Calculated properties

Task: estimate the r²SCAN+rVV10 result for a Pca2_1 ZrO2 (100) slab in vacuum (2 cation layers) (polar axis: c, surface substitution: one O by 2 F, substitutions per face: 2, cell area: 26 Å²) (remark: not checked against measurements).
Answer: bond length averaged over surface fluorine atoms attached to 1 cation 1.90 angstrom, average partial charge (Bader) on surface F attached to 1 cation -0.66 e, mean surface M–(μ_2-F) bond distance 2.11 angstrom, mean Bader charge of 2-coordinate fluorine at the surface -0.74 e, mean surface M–(μ_3-O) bond distance 2.12 angstrom and mean Bader charge of 3-coordinate oxygen at the surface -1.33 e

Task: estimate the r²SCAN+rVV10 result for free-standing TiO2 in the rutile structure (P42/mnm, (110) slab, thickness = 4 cation layers) (2×1 cell, with 2 × (O replaced by 2 F) on each face per 38 Å² cell) (remark: not checked against measurements).
Answer: bond length averaged over surface fluorine atoms attached to 1 cation 1.75 angstrom, average partial charge (Bader) on surface F attached to 1 cation -0.56 e, mean surface M–(μ_2-F) bond distance 1.98 angstrom, mean Bader charge of 2-coordinate fluorine at the surface -0.69 e, mean surface M–(μ_3-O) bond distance 1.96 angstrom and mean Bader charge of 3-coordinate oxygen at the surface -1.18 e

Q: What does r²SCAN+rVV10 give for a free-standing (011) film of 8 cation layers cut from polar orthorhombic (Pca21) Hf0.5Zr0.5O2 (polar axis c, Hf and Zr in alternate planes, 1×2 cell, with 1 × (F⁻ added on the positive face and O replaced by F on the negative face) per 75 Å² cell) (remark: not checked against measurements)?
A: The mean bond length of F bound to 1 cation (at the polarization's negative face) is 1.92 Å, the mean Bader charge of F bound to 1 cation (at the polarization's negative face) is -0.70 e, the average M–O_2c bond length on the negative polar face is 2.01 angstrom, the ⟨q_Bader⟩ of O bound to 2 cations at the P− face is -1.28 e, the average M–O_3c bond length on the negative polar face is 2.11 angstrom and the ⟨q_Bader⟩ of O bound to 3 cations at the P− face is -1.31 e.

Q: What does r²SCAN+rVV10 give for a T-phase (P42/nmc) HfO2 (100) film with 8 layers of metal ions and vacuum on both sides (hkl in the 3.6 × 3.6 × 5.2 Å cell setting, 3 HF/37 Å² adsorbed on each face) (remark: not checked against measurements; it may have no barrier to the lower form; only metastable)?
A: The bond length averaged over surface fluorine atoms attached to 1 cation is 1.99 angstrom, the average partial charge (Bader) on surface F attached to 1 cation is -0.74 e, the mean surface M–(μ_3-F) bond distance is 2.18 angstrom, the mean Bader charge of 3-coordinate fluorine at the surface is -0.79 e, the mean surface M–(μ_3-O) bond distance is 2.06 angstrom and the mean Bader charge of 3-coordinate oxygen at the surface is -1.26 e.

Q: What does r²SCAN+rVV10 give for a wurtzite AlN (0001) slab model (space group P63mc, 6 cation layers, no substrate) (2×2 supercell, 2 F⁻ adsorbed on the positive surface and as many H⁺ on the negative surface per 33 Å² cell) (remark: not checked against measurements)?
A: The mean bond length of F bound to 1 cation (at the polarization's positive face) is 1.65 Å, the mean Bader charge of F bound to 1 cation (at the polarization's positive face) is -0.85 e, the average bond length d_avg of N coordinated to 4 metal atoms at the surface with positive polarization charge is 1.88 angstrom and the mean Bader charge qB of μ_4-N at the surface on the positive side of the polarization is -2.40 e.

Q: What does r²SCAN+rVV10 give for a free-standing θ-Al2O3(100) slab (C2/m) with 6 cation layers (indexing cell 11.8 × 2.9 × 5.6 Å, surface cell 2×1, HF coverage per face: 2 per 33 Å²) (remark: not checked against measurements)?
A: The bond length averaged over surface fluorine atoms attached to 1 cation is 1.75 angstrom, the average partial charge (Bader) on surface F attached to 1 cation is -0.85 e, the mean surface M–(μ_3-F) bond distance is 2.08 angstrom, the mean Bader charge of 3-coordinate fluorine at the surface is -0.90 e, the mean surface M–(μ_3-O) bond distance is 1.82 angstrom and the mean Bader charge of 3-coordinate oxygen at the surface is -1.65 e.